Calculated properties

Ga<sub>2</sub>BiP (space group No. 122) | r2SCAN+rVV10 | electron density of states mass 0.023 m_e | effective density of conduction states at 300 K 9e+16 per cm³ | distance to the next conduction band 0.74 eV | hole mass 0.24 m_e | hole density of states mass 0.34 m_e | effective density of valence states at 300 K 5e+18 per cm³
Mg<sub>3</sub>Zr (space group No. 129) | r2SCAN meta-GGA | interband ε2 (0.5 eV) 48 | interband ε2 (0.75 eV) 77 | interband ε2 (1 eV) 101 | interband ε2 (1.25 eV) 57 | interband ε2 (1.5 eV) 39 | interband ε2 (2 eV) 20
CsRb<sub>2</sub>Tl<sub>3</sub>Cl<sub>6</sub> (space group No. 12) | r2SCAN+rVV10 | mean Bader basin volume (Cs) 38.1 Å³ | mean Bader basin volume (Rb) 28.6 Å³ | mean Bader basin volume (Tl) 33.4 Å³ | mean Bader basin volume (Cl) 36.1 Å³
V<sub>3</sub>Mo<sub>7</sub> (space group No. 12) | r2SCAN meta-GGA | energy of formation -0.1 eV per atom